At the ωB97M-V//ωB97X-D3(BJ) level, the reaction of MoF6 with CH3OH to form Mo(CH3O)F5 and HF in the gas phase (remark: this method missed its lab check on transition metals' reaction enthalpies) shows a Δ_rG(300 °C, 1 bar) of -30.9 kJ mol⁻¹ and a Δ_rG(400 °C, 1 bar) of -30.9 kJ mol⁻¹.